[r2SCAN+rVV10] InLiO (P4/mmm), (110) surface, 10.4 Å film: WF = 3.86 eV
[PBE] Co3Al8 (C2/m), (100) surface, 12.1 Å film: WF = 4.16 eV
[PBE] Pd₃Na (I4/mmm), (100) surface plane, 5.9 Å film: WF = 3.91 eV
[LDA] B2 cobalt monoaluminide, (110) surface plane, 3.9 Å film: WF = 4.95 eV
[PBEsol] GaIn₂AsSb₂ (Imm2), (010) surface plane, 13.5 Å film: WF = 4.54 eV
[RPBE] β1-trinickel silicide, (111) surface plane, 4.0 Å film: WF = 4.66 eV
[PBE] CoFeB (Pbcm), (010) surface plane, 7.5 Å film: WF = 3.84 eV
[PBEsol] MoAs₂ (molybdenum diarsenide) (C2/m), (100) surface plane, 11.8 Å film: WF = 4.55 eV
[PBE] CaSb₂ (calcium diantimonide) (P2₁/m), (010) surface plane, 10.7 Å film: WF = 3.99 eV
[LDA] CuCoTi₂ (P2₁/m), (010) surface plane, 7.5 Å film: WF = 3.95 eV
[PBEsol] Cs2WCl6, (110) film, about 7 Å thick: WF = 4.19 eV
[BLYP] Al₃Lu (P6₃/mmc), (0001) surface plane, 4.6 Å film: WF = 2.86 eV